{"compound": "a free-standing (010) film of 6 cation layers cut from monoclinic (P21/c) HfO2", "system": "with 2 H2O taken up on each face per 26 Å² cell", "method": "r²SCAN on r²SCAN+rVV10 geometries", "remark": "the same calculation in r2SCAN+rVV10 missed its lab check", "surface energy (mean of both faces, relative to the crystal and free H2O at 0 K) [J m-2]": -0.22, "[E(slab + n H₂O) − E(bare slab) − n E(H₂O)]/n [eV]": -1.466}
{"compound": "free-standing (111) slab of monoclinic (P21/c) ZrO₂ with 5 cation layers", "system": "bare 2×1 slab", "method": "r²SCAN on r²SCAN+rVV10 geometries", "remark": "not checked against measurements", "surface energy (mean of both faces) [J m-2]": 1.34, "E − E(bulk monoclinic P21/c) [meV per cation]": 413.2, "abs. face-to-face vacuum-level offset [eV]": 0.00}
{"compound": "isolated slab with 8 metal-atom layers built from bulk ferroelectric Pca21 Hf₀.₅Zr₀.₅O₂ in the (011) orientation", "system": "polar axis c, Hf and Zr in alternate planes, at +1.5% biaxial strain, with 1 × (OH⁻ added on the positive face and H⁺ added on the negative face) per 39 Å² cell", "method": "HSE06 on r²SCAN+rVV10 geometries", "remark": "not checked against measurements", "surface energy (mean of both faces, relative to the equally strained crystal and free H2O at 0 K) [J m-2]": 1.11, "energy relative to the bulk monoclinic (P21/c) phase without strain and free H2O at 0 K [meV per cation]": 418.3, "bulk energy difference ΔE (equally strained parent crystal minus unstrained monoclinic P21/c) [meV per cation]": 83.2}
{"compound": "unsupported (0001) slab of corundum-type α-Al₂O₃ (space group R3̄c) containing 8 cation layers", "system": "reference cell for hkl: 4.8 × 4.8 × 13.0 Å, adsorbate loading per face: 1 HCl per 20 Å²", "method": "r²SCAN on r²SCAN+rVV10 geometries", "remark": "not checked against measurements", "surface energy (mean of both faces, relative to the crystal and free HCl at 0 K) [J m-2]": 0.33, "E_rel (refs. bulk R3̄c α phase and free HCl, 0 K) [meV per cation]": 49.8, "[E(slab + n HCl) − E(bare slab) − n E(HCl)]/n [eV]": -1.941}